Computed values

Q: What does PET-OMat-S (machine-learned potential) give for Al2As3In (space group P3m1)?
A: The mean atomic volume is 25.4 A^3/atom.